First-principles data

CF$_2$ on rutile-phase SnO$_2$(110) bearing 4.7 singly coordinated OH and 4.7 bridging OH per nm², coverage 0.78 per nm², reacted: CHOF2 (with OH from the surface, on Sn) / ωB97M-V//r2SCAN+rVV10 (remark: not checked against measurements; depends on the slab's thickness; other products may be lower) / adsorption energy with surface reaction, referenced to the gas-phase molecule (exothermic negative): -1.89 eV